Simulation summary

compound & space group & system & measured & method & remark & result \\
\hline
theta-Al2O3 & - & Mg_Al center, aluminum site having 6 oxygen neighbours, mean distance 1.93 Å, excess of spin-up over spin-down worth 1 μB at charge 0 and 0 μB at charge -1 & Al2O3 (phase not stated): defect level above the valence band = 0.7 eV (for Mg, acceptor on Al site, hole release energy), defect level above the valence band = 0.7 eV (for Mg, acceptor, Al site, hole emission energy, thermal annealing kinetics) & HISS & this method missed its lab check & trap level Et − Ev (0/-) 1.16 eV; trap depth Ec − Et (0/-) 6.68 eV \\
polar orthorhombic HfO2 & Pca2_1, no. 29 & Ta_Hf-Y_Hf associate, most favourable atomic arrangement for each defect charge & - & r²SCAN & one charge would lose its carrier to a band; not checked against measurements & trap level Et − Ev (+/0) -0.12 eV; pressure coefficient of the (+1/0) charge transition level with respect to the valence band edge -3 meV/GPa; linear pressure coefficient of E_CBM − ε(+1/0) 14 meV/GPa \\